DFT results

| crystal | space group | theory | result |
|---|---|---|---|
| lanthanum fluorocarbonate (La(CO3)F) | P-62m | DFT-r2SCAN | electron density of states mass 21 m_e; effective density of conduction states at 300 K 2.5e+21 per cm³; distance to the next conduction band 0.00 eV; hole mass 2.6 m_e; hole density of states mass 11 m_e; effective density of valence states at 300 K 9.1e+20 per cm³ |
| Ba3Dy4O9 | R32 | DFT-r2SCAN | electron density of states mass 0.74 m_e; effective density of conduction states at 300 K 1.6e+19 per cm³; distance to the next conduction band 0.94 eV; hole mass 3.1 m_e; hole density of states mass 3.6 m_e; effective density of valence states at 300 K 1.7e+20 per cm³ |
| C15H17N5O2 | P-1 | r²SCAN+rVV10 | electron density of states mass 10 m_e; effective density of conduction states at 300 K 8e+20 per cm³; distance to the next conduction band 0.15 eV; hole mass 8.9 m_e; hole density of states mass 7.7 m_e; effective density of valence states at 300 K 5.4e+20 per cm³ |
| CsGdCrS3 | Cmcm | r²SCAN+rVV10 | electron density of states mass 2.0 m_e; effective density of conduction states at 300 K 7e+19 per cm³; distance to the next conduction band of its spin 0.04 eV; hole mass 3.3 m_e; hole density of states mass 5.4 m_e; effective density of valence states at 300 K 3.1e+20 per cm³ |
| Tl2YInCl6 | R3 | r²SCAN+rVV10 | electron density of states mass 3.8 m_e; effective density of conduction states at 300 K 1.9e+20 per cm³; distance to the next conduction band 0.73 eV; hole mass 3.5 m_e; hole density of states mass 5.5 m_e; effective density of valence states at 300 K 3.2e+20 per cm³ |
| Na2CoTiF8 | Cmmm | r²SCAN+U | electron density of states mass 35 m_e; effective density of conduction states at 300 K 5.2e+21 per cm³; distance to the next conduction band of its spin 0.04 eV; hole density of states mass 33 m_e; effective density of valence states at 300 K 4.7e+21 per cm³; distance to the next valence band of its spin 0.71 eV |
| KCu2ICl2 | P21/m | r²SCAN+rVV10 | electron density of states mass 0.42 m_e; effective density of conduction states at 300 K 6.8e+18 per cm³; distance to the next conduction band 1.20 eV; hole mass 7.8 m_e; hole density of states mass 9.4 m_e; effective density of valence states at 300 K 7.2e+20 per cm³ |
| K4CuP2S8 | P-1 | r²SCAN+rVV10 | electron density of states mass 10 m_e; effective density of conduction states at 300 K 8.2e+20 per cm³; distance to the next conduction band of its spin 1.72 eV; hole mass 32 m_e; hole density of states mass 11 m_e; effective density of valence states at 300 K 9.3e+20 per cm³ |
| K2CaTa2O7 | I4/mmm | DFT-r2SCAN | electron density of states mass 1.1 m_e; effective density of conduction states at 300 K 3.1e+19 per cm³; distance to the next conduction band 0.12 eV; hole mass 3.7 m_e; hole density of states mass 7.7 m_e; effective density of valence states at 300 K 5.3e+20 per cm³ |
| LiZr2(AsO4)3 | R-3c | DFT-r2SCAN | electron density of states mass 2.1 m_e; effective density of conduction states at 300 K 7.7e+19 per cm³; distance to the next conduction band 0.38 eV; hole mass 2.6 m_e; hole density of states mass 3.0 m_e; effective density of valence states at 300 K 1.3e+20 per cm³ |
| Ba2LaInTe5 | Cmc21 | r²SCAN+rVV10 | electron density of states mass 0.28 m_e; effective density of conduction states at 300 K 3.6e+18 per cm³; distance to the next conduction band 0.47 eV; hole mass 0.88 m_e; hole density of states mass 1.2 m_e; effective density of valence states at 300 K 3.3e+19 per cm³ |
| Sr10O(PO4)6 | P3 | DFT-r2SCAN | electron density of states mass 0.94 m_e; effective density of conduction states at 300 K 2.3e+19 per cm³; distance to the next conduction band 1.81 eV; hole mass 37 m_e; hole density of states mass 22 m_e; effective density of valence states at 300 K 2.5e+21 per cm³ |
| Rb2SrAs2O6 | C2/m | DFT-r2SCAN | electron density of states mass 1.0 m_e; effective density of conduction states at 300 K 2.6e+19 per cm³; distance to the next conduction band 1.32 eV; hole mass 1.6 m_e; hole density of states mass 1.8 m_e; effective density of valence states at 300 K 6.2e+19 per cm³ |
| Tl2SeBr4Cl2 | I4/mmm | r²SCAN+rVV10 | electron density of states mass 1.1 m_e; effective density of conduction states at 300 K 2.8e+19 per cm³; distance to the next conduction band 1.14 eV; hole mass 1.6 m_e; hole density of states mass 5.2 m_e; effective density of valence states at 300 K 3e+20 per cm³ |
| SrV4O9 | P4/n | r²SCAN+U | electron density of states mass 9.7 m_e; effective density of conduction states at 300 K 7.6e+20 per cm³; distance to the next conduction band of its spin 0.00 eV; hole mass 15 m_e; hole density of states mass 18 m_e; effective density of valence states at 300 K 2e+21 per cm³ |
| C12H20O5 | C2 | r²SCAN+rVV10 | electron density of states mass 6.8 m_e; effective density of conduction states at 300 K 4.5e+20 per cm³; distance to the next conduction band 0.01 eV; hole mass 4.8 m_e; hole density of states mass 4.8 m_e; effective density of valence states at 300 K 2.7e+20 per cm³ |
| Na2LiGaP2 | Ibam | DFT-r2SCAN | electron density of states mass 1.1 m_e; effective density of conduction states at 300 K 2.9e+19 per cm³; distance to the next conduction band 1.11 eV; hole mass 0.80 m_e; hole density of states mass 0.94 m_e; effective density of valence states at 300 K 2.3e+19 per cm³ |
| Rb2Sr(SeO4)2 | R-3m | DFT-r2SCAN | electron density of states mass 0.52 m_e; effective density of conduction states at 300 K 9.5e+18 per cm³; distance to the next conduction band 0.84 eV; hole mass 8.8 m_e; hole density of states mass 9.4 m_e; effective density of valence states at 300 K 7.2e+20 per cm³ |
| AgTeO3 | P21/c | DFT-r2SCAN | electron density of states mass 1.1 m_e; effective density of conduction states at 300 K 2.8e+19 per cm³; distance to the next conduction band 0.11 eV; hole mass 6.2 m_e; hole density of states mass 11 m_e; effective density of valence states at 300 K 9.3e+20 per cm³ |
| LiPbVCl6 | P312 | r²SCAN+U | electron density of states mass 9.9 m_e; effective density of conduction states at 300 K 7.9e+20 per cm³; distance to the next conduction band of its spin 1.17 eV; hole mass 7.9 m_e; hole density of states mass 8.6 m_e; effective density of valence states at 300 K 6.3e+20 per cm³ |
| Cs3Tm2BiTe6 | C2/m | r²SCAN+rVV10 | electron density of states mass 1.2 m_e; effective density of conduction states at 300 K 3.2e+19 per cm³; distance to the next conduction band 0.24 eV; hole mass 1.4 m_e; hole density of states mass 3.8 m_e; effective density of valence states at 300 K 1.8e+20 per cm³ |
| Y3MnAlS7 | P63 | DFT-r2SCAN | electron density of states mass 3.0 m_e; effective density of conduction states at 300 K 1.3e+20 per cm³; distance to the next conduction band of its spin 0.01 eV; hole mass 2.7 m_e; hole density of states mass 4.2 m_e; effective density of valence states at 300 K 2.2e+20 per cm³ |
| gadolinium oxyselenide (Gd2O2Se) | P-3m1 | DFT-r2SCAN | electron density of states mass 0.90 m_e; effective density of conduction states at 300 K 2.2e+19 per cm³; distance to the next conduction band of its spin 0.50 eV; hole mass 0.88 m_e; hole density of states mass 2.1 m_e; effective density of valence states at 300 K 7.8e+19 per cm³ |
| cubic cesium silver iron chloride | - | r²SCAN+U+rVV10 | electron density of states mass 2.0 m_e; effective density of conduction states at 300 K 6.9e+19 per cm³; distance to the next conduction band of its spin 0.19 eV; hole mass 0.71 m_e; hole density of states mass 1.6 m_e; effective density of valence states at 300 K 4.9e+19 per cm³ |